DFT results

1. Cr3GaC (space group Pm-3m), (111) surface, ending in Cr3Ga over C: DFT (r2SCAN) WF 4.5 eV
2. Sr₇GeN₆ (space group Pbcn), (100) slab, top layer Sr, then Sr and N: DFT (r2SCAN) specific surface energy 0.9 J/m²
3. schafarzikite-type MgSb₂O₄, magnesium interstitial: r²SCAN with HSE06 band edges (remark: further charges may be stable) number of unpaired electrons in the +2 charge state 0.00, number of unpaired electrons in the +1 charge state 1
4. ordered Mg₀.₅Cd₀.₅O (space group Cm), hydrogen interstitial, growth conditions giving the lowest defect formation energy: r²SCAN with HSE06 band edges defect formation energy with EF halfway between the VBM and CBM -0.20 eV
5. ordered Hg₀.₅Cd₀.₅Te (space group P4̄m2), diffusion of interstitial tellurium, path: the easiest: r²SCAN+rVV10 on a learned potential's paths activation energy for migration 0.00 eV
6. thallium iron sulfide (TlFe₂S₂) (space group Cmcm), (041) slab, top layer a half-occupied layer of Tl, then S, from the bulk band edges: hybrid DFT (HSE06) CBM depth below vacuum 3.2 eV
7. strontium calcium manganese oxide (SrCaMn₂O₆) (space group Pmc2₁), (110) slab, top layer O, then a half-occupied layer of Mn and O, from the bulk band edges: hybrid DFT (HSE06) valence band maximum below the vacuum level 6.8 eV
8. CuAu-I ordered In₀.₅Ga₀.₅As (space group P4̄m2), silicon–hydrogen complex (Si_{Ga}–Hᵢ), ordered alloy structure: hybrid DFT (HSE06) (remark: Si_Ga–H_i(+2) can rearrange into a lower defect) Eb for p-type limit, EF = Ev (isolated defects minus complex) -0.20 eV
9. ordered Cd₀.₇₅Zn₀.₂₅Se (space group P4̄3m), Cd and Zn on each other's sites, charge: 0: r²SCAN+rVV10 antisite pair formation energy (nearby sites) -0.01 eV
10. bixbyite In2O3 (space group Ia-3), C on O's site next to Mo on In's site: DFT (r2SCAN) (remark: a level of C_O–Mo_In may be missing) minimum energy found with respect to the nearest pair for charge +1 and defect–defect distance 3.83 Å 1.84 eV, minimum energy found with respect to the nearest pair for charge +1 and defect–defect distance 4.03 Å 2.14 eV, minimum energy found with respect to the nearest pair for charge +1 and defect–defect distance 4.28 Å 2.30 eV, minimum energy found with respect to the nearest pair for charge +1 and defect–defect distance 4.3 Å 2.52 eV, minimum energy found with respect to the nearest pair for charge +1 and defect–defect distance 4.31 Å 1.91 eV, minimum energy found with respect to the nearest pair for charge +1 and defect–defect distance 4.34 Å 1.90 eV
11. Gd-Mn-Al compound GdMn₄Al₈ (space group I4/mmm), (110) slab, top layer 2 Mn, then 2 Al and, on the other side, top layer 2 Al, then 2 Al and GdMn₂: DFT (r2SCAN) average surface energy of the two slab faces 1.76 J/m², mean surface stress (fxx + fyy)/2 (tension positive) 1.0 N/m
12. barium lanthanum aluminum oxide (BaLaAlO₄) (space group P2₁2₁2₁), (010) slab, top layer a half-occupied layer of La₂O₂, then BaO, pattern: 1 of 2 that end so: DFT (r2SCAN) displacement of surface lanthanum atoms away from the middle of the slab -0.18 angstrom, displacement of surface oxygen atoms away from the middle of the slab -0.02 angstrom